DFT results

orthorhombic Ga4BSbAs4 in Imm2
functional: r2SCAN0
calculated direct gap E_g,dir: 1.405 eV

orthorhombic Ta3Ru3Pd2 in Pmmm, ε_biax = -2.25% in the (100) plane, all other strains zero
functional: PET-OMat-S (machine-learned potential)
strain energy E_s: 26.94 meV/atom
average of the two in-plane principal stresses (tension taken as positive): -12.91 GPa

CaIn2O4 in I4/mmm
functional: SCAN
enthalpy of formation: -2.08 eV atom⁻¹

tetragonal RhAu3Cu4 in I4/mmm
functional: r2SCAN
B_0: 170 GPa